Simulation summary

Sr3WO6 (C2/m) was studied in r2SCAN+D3(BJ)-ATM, where its harmonic mean of the directional hole effective masses equals 2.541 m_e.

trigonal LuBaO6I (P312) was studied in PBEsol (remark: doubtful: two programs disagree under PBEsol), where its harmonic mean of the directional hole effective masses equals 4.817 m_e.

orthorhombic Cd2BeS2Se (Imm2) was studied in PBEsol, where its harmonic mean of the directional hole effective masses equals 0.319 m_e, its G_Hill equals 23.80 GPa, its Young's modulus E in the Hill approximation equals 63.78 GPa, its Voigt-Reuss-Hill Poisson ratio ν_VRH equals 0.340 and its polycrystalline longitudinal sound velocity equals 4.534 km/s.

trigonal PbSnSi2Se6 (P312) was studied in HLE17, where its harmonic mean of the directional hole effective masses equals 1.462 m_e.

Within r2SCAN, tetragonal SnSc2ZnN4 (I-4) (remark: doubtful) is found to have a harmonic mean of the directional hole effective masses of 2.285 m_e.

orthorhombic GaHI (Immm) was studied in r2SCAN, where its harmonic mean of the directional hole effective masses equals 0.407 m_e.

orthorhombic Ag2LiCsBr4 (I222) was studied in BLYP, where its harmonic mean of the directional hole effective masses equals 0.919 m_e and its frequency of the highest optical mode at Γ in the computed cell equals 284.7 cm-1.

hexagonal CaCsAt3 (P63/mmc) was studied in HLE17, where its harmonic mean of the directional hole effective masses equals 1.193 m_e.

Within LAK, tetragonal LaMgNS (P4/mmm) (remark: doubtful) is found to have a harmonic mean of the directional hole effective masses of 0.598 m_e.

monoclinic LiTeO3F (C2/m) was studied in MS-B86bl (remark: doubtful), where its harmonic mean of the directional hole effective masses equals 4.662 m_e.

Within TASK, monoclinic Zn2HgCdTe3Se (Cm) is found to have a harmonic mean of the directional hole effective masses of 0.251 m_e.

triclinic ordered Si0.25Ge0.75S2 (P1) was studied in HSE06+D3(BJ) (remark: doubtful), where its harmonic mean of the directional hole effective masses equals 0.820 m_e.

orthorhombic ZnCd2MgTe4 (Pmm2) was studied in r2SCAN, where its harmonic mean of the directional hole effective masses equals 0.287 m_e, its frequency of the highest optical mode at Γ in the computed cell equals 251.1 cm-1 and its E_mix (ref. Cd3ZnTe4 and Mg3ZnTe4, both Pmm2) equals 0.257 meV atom⁻¹.

monoclinic InTlCaCl4 (Cm) was studied in optPBE-vdW, where its harmonic mean of the directional hole effective masses equals 1.522 m_e.

rhombohedral WNa3O3F3 (R3) was studied in PBEsol (remark: doubtful), where its harmonic mean of the directional hole effective masses equals 9.263 m_e.

Within PBEsol, triclinic NbOIBr (P1) (remark: doubtful) is found to have a harmonic mean of the directional hole effective masses of 5.308 m_e.

Y2Sc2AlN5 (Immm) was studied in r2SCAN, where its harmonic mean of the directional hole effective masses equals 0.397 m_e.

Within r2SCAN+D3(BJ)+SOC, orthorhombic TiLi2K2S4 (C222) is found to have a harmonic mean of the directional hole effective masses of 1.046 m_e.

orthorhombic CdMg3Te2S2 (Cmm2) was studied in WC, where its harmonic mean of the directional hole effective masses equals 0.475 m_e.

Within TASK, rhombohedral PbPdBr6 (R-3m) (remark: doubtful) is found to have a harmonic mean of the directional hole effective masses of 0.826 m_e.

Within N12, monoclinic PbAuNaTe2 (P2/c) is found to have a harmonic mean of the directional hole effective masses of 0.486 m_e.

orthorhombic CdCaF4 (Pmmn) (2 + 2 superlattice) was studied in AK13 (remark: doubtful), where its harmonic mean of the directional hole effective masses equals 3.188 m_e.

Within r2SCAN, monoclinic In2Na6As3P (Cm) is found to have a harmonic mean of the directional hole effective masses of 0.331 m_e.

rhombohedral AlGa2In2P5 (R3m) was studied in BEEF-vdW, where its harmonic mean of the directional hole effective masses equals 0.210 m_e.